First-principles data

Calculations on MgAl2GeAs4 in I-42m with r²SCAN+rVV10 yield a volume of 23.5 Å³ per atom.
Calculations on GeSbAsSe4 in R3m with r²SCAN+rVV10 yield a volume of 24.1 Å³ per atom.
With DFT-PBEsol, we obtain for BaZrCl6 in R-3 a volume of 30.1 Å³ per atom.
With DFT-r2SCAN, we obtain for TiMoB4 in P6/mmm a volume of 8.6 Å³ per atom.
With DFT-PBE, we obtain for BiCuTe3 in R3m a volume of 31.1 Å³ per atom.
With DFT-r2SCAN, we obtain for InSnO3 in P-31m a volume of 17.1 Å³ per atom.
Calculations on K2Be(CN2)2 in I-4 with DFT-r2SCAN yield a volume of 16.3 Å³ per atom.
Calculations on Sc3SbO6 in P-3 with r²SCAN+D4 yield a volume of 13.9 Å³ per atom.
With DFT-r2SCAN, we obtain for LiRh2Zn in Fm-3m a volume of 12.8 Å³ per atom.
Calculations on LuTe3 in P2_1/m with r²SCAN+rVV10 yield a volume of 31.5 Å³ per atom.
Calculations on HgSi2O4 in Imma with DFT-r2SCAN yield a volume of 16.2 Å³ per atom.
Calculations on W2ReB2C2 in P6_3mc with DFT-r2SCAN yield a volume of 9.8 Å³ per atom.